Calculated properties

crystal, system, method, normal traction at 33.75% strain [GPa], normal traction at 34.5% strain [GPa], normal traction at 36% strain [GPa], normal traction at 39% strain [GPa], normal traction at 42% strain [GPa]
a perfect crystal of CsCl-type RuAl, "pulled normal to (111) at 0 K with the lateral lattice held and no shear, in its smallest cell, which allows no slip, tension positive", RPBE, 28.2, 28.2, 28.1, 28.0, 27.8